DFT results

Task: estimate the DFT-PBEsol result for Pt₆SiGe₃ (No. 12).
Answer: lowest optical phonon at the zone centre (negative if imaginary) 51.37 cm⁻¹

Q: What does DFT-r2SCAN give for β-hafnium molybdate (+2% biaxial strain in the (001) plane)?
A: The lowest optical phonon at the zone centre (negative if imaginary) is 66.70 cm⁻¹.

Task: estimate the r²SCAN+D3(BJ) result for YClBr2 (C2/m) (+1.5% biaxial strain in the (001) plane).
Answer: lowest optical phonon at the zone centre (negative if imaginary) 40.39 cm⁻¹

Q: What does DFT-PBEsol give for Rb₂SrSnS₄ (No. 121) (on the lattice of K2SrSnS4)?
A: The lowest optical phonon at the zone centre (negative if imaginary) is 72.55 cm⁻¹, the mean electronic relative permittivity is 4.921, the long-wavelength refractive index (mean over directions) is 2.218 and the birefringence (extraordinary less ordinary index) is 0.080.

Task: estimate the DFT-PBEsol result for Hf₂TaNbC₄ (No. 65).
Answer: lowest optical phonon at the zone centre (negative if imaginary) 120.0 cm⁻¹, electron-phonon coupling constant λ 0.588 and electrons' mean free path at 300 K 6.385 nm

Task: estimate the PET-OMat-S (machine-learned potential) result for Mo₂GaC (No. 160).
Answer: lowest optical phonon at the zone centre (negative if imaginary) 117.0 cm⁻¹

Q: What does PET-OMAD-S (machine-learned potential) give for CaHOBr (No. 186)?
A: The lowest optical phonon at the zone centre (negative if imaginary) is 44.88 cm⁻¹.

Q: What does DFT-r2SCAN give for K₂Na₂SnO₄ (No. 12) (on the lattice of K2Na2PbO4)?
A: The lowest optical phonon at the zone centre (negative if imaginary) is 80.89 cm⁻¹.

Task: estimate the DFT-PBEsol result for TiAgCo4 (F-43m) (remark: doubtful).
Answer: lowest optical phonon at the zone centre (negative if imaginary) 139.0 cm⁻¹

Q: What does DFT (LDA) give for B₂Cl₃I₃ (No. 174) (at 0.5 GPa)?
A: The lowest optical phonon at the zone centre (negative if imaginary) is 39.20 cm⁻¹.

Task: estimate the DFT-r2SCAN result for Ti2Mo (Cmcm).
Answer: lowest optical phonon at the zone centre (negative if imaginary) 109.6 cm⁻¹

Q: What does PET-MAD-S 1.6 (machine-learned potential) give for hafnium lead carbide MAX phase (-0.75% biaxial strain in the (0001) plane)?
A: The lowest optical phonon at the zone centre (negative if imaginary) is 45.33 cm⁻¹.

Q: What does optB86b-vdW give for CaF2-type nickel disilicide?
A: The lowest optical phonon at the zone centre (negative if imaginary) is 298.4 cm⁻¹.

Task: estimate the DFT-HSE06 result for InTiGa₂ (No. 123).
Answer: lowest optical phonon at the zone centre (negative if imaginary) 111.0 cm⁻¹

Q: What does DFT-PBEsol give for Nb₂WTiC₄ (No. 8)?
A: The lowest optical phonon at the zone centre (negative if imaginary) is 126.9 cm⁻¹.

Task: estimate the DFT-r2SCAN result for SrAg₂Se₂ (No. 164).
Answer: lowest optical phonon at the zone centre (negative if imaginary) 50.67 cm⁻¹

Task: estimate the PET-OMat-S (machine-learned potential) result for SiGe (No. 44) (-0.8% biaxial strain in the (001) plane).
Answer: lowest optical phonon at the zone centre (negative if imaginary) 96.40 cm⁻¹

Q: What does rev-vdW-DF2 give for InGeSbS (P3m1) (on the lattice of InGeAsS)?
A: The lowest optical phonon at the zone centre (negative if imaginary) is 41.97 cm⁻¹.

Q: What does DFT-PBEsol give for Rb6H4IBr (C2/m) (on the lattice of Cs6H4IBr)?
A: The lowest optical phonon at the zone centre (negative if imaginary) is 25.67 cm⁻¹, the mean electronic relative permittivity is 2.752 and the long-wavelength refractive index (mean over directions) is 1.659.

Task: estimate the MACE-MPA-0 (machine-learned potential) result for CaLaRu2Sn2 (P4mm) (+3% biaxial strain in the (001) plane).
Answer: lowest optical phonon at the zone centre (negative if imaginary) 68.30 cm⁻¹

Q: What does DFT-r2SCAN give for Al₆P₅As (No. 21)?
A: The lowest optical phonon at the zone centre (negative if imaginary) is 121.8 cm⁻¹, the mean lattice thermal conductivity at 300 K is 51.05 W/(m K) and the mean lattice thermal conductivity at 300 K with a single isotope of each element is 51.05 W/(m K).

Q: What does DFT-r2SCAN give for RbO₂Cl (No. 63) (+3.6% shear strain between [001] and [100])?
A: The lowest optical phonon at the zone centre (negative if imaginary) is 23.94 cm⁻¹, the mean electronic relative permittivity is 2.455 and the long-wavelength refractive index (mean over directions) is 1.567.

Q: What does DFT-HSE06 give for Cs₂MgH₄ (No. 139) (+1.6% uniaxial strain along [100], other dimensions held)?
A: The lowest optical phonon at the zone centre (negative if imaginary) is 59.49 cm⁻¹.

Q: What does DFT-r2SCAN give for beta-beryllium oxide (+1.5% uniaxial strain along [100])?
A: The lowest optical phonon at the zone centre (negative if imaginary) is 192.4 cm⁻¹, the mean electronic relative permittivity is 2.879 and the long-wavelength refractive index (mean over directions) is 1.697.
Experiment gives unstrained BeO (alpha, P63mc) an electronic permittivity of 3 (300 K, approximate). Experiment gives unstrained BeO (bromellite (wurtzite type), P63mc) a refractive index of 1.719 (at 589 nm).

Task: estimate the DFT-PBEsol result for BeZn₃Te₄ (No. 6).
Answer: lowest optical phonon at the zone centre (negative if imaginary) 41.79 cm⁻¹, mean electronic relative permittivity 8.433 and long-wavelength refractive index (mean over directions) 2.904

Q: What does HISS give for CaScLi2Ga2 (P-3m1) (on the lattice of CaScCu2Ga2)?
A: The lowest optical phonon at the zone centre (negative if imaginary) is 112.5 cm⁻¹.

Q: What does DFT-r2SCAN give for Ca₂ZrTiO₆ (No. 12)?
A: The lowest optical phonon at the zone centre (negative if imaginary) is 69.81 cm⁻¹, the mean electronic relative permittivity is 4.840 and the long-wavelength refractive index (mean over directions) is 2.200.

Task: estimate the MACE-MPA-0+D3(BJ) (machine-learned potential) result for Sr₂Sc₂Si₂PN₅ (No. 1).
Answer: lowest optical phonon at the zone centre (negative if imaginary) 89.55 cm⁻¹

Task: estimate the HSEsol result for LaTaAs (No. 129).
Answer: lowest optical phonon at the zone centre (negative if imaginary) 94.24 cm⁻¹

Q: What does DFT-HSE06 give for lead(IV) sulfide (No. 227)?
A: The lowest optical phonon at the zone centre (negative if imaginary) is 34.02 cm⁻¹.

Task: estimate the DFT (LDA) result for TaAs (I41md) (+3% shear strain between [001] and [110]).
Answer: lowest optical phonon at the zone centre (negative if imaginary) 126.8 cm⁻¹

Task: estimate the DFT (LDA) result for zinc-blende CdTe (F-43m) (+1.6% uniaxial strain along [110], other dimensions held).
Answer: lowest optical phonon at the zone centre (negative if imaginary) 145.8 cm⁻¹